First-principles data

Crystal, System, Functional, Remark, Weight of N-centered 2p orbitals in the relaxed anion's excess-electron orbital [%], Weight of C-centered 2p orbitals in the relaxed anion's excess-electron orbital [%], Weight of C-centered 2s orbitals in the relaxed anion's excess-electron orbital [%], Weight of H-centered 1s orbitals in the relaxed anion's excess-electron orbital [%], Excess-electron orbital weight outside the occupied free-atom shells (relaxed anion) [%], rms radius of the added electron's orbital at the anion equilibrium geometry [Å]
gaseous Cu(acac)(NCMe), name: (acetonitrile)(acetylacetonato)copper, ωB97M-V//ωB97X-D3(BJ), the ion is at best metastable, 36, 28, 12, 5, 12, 2.1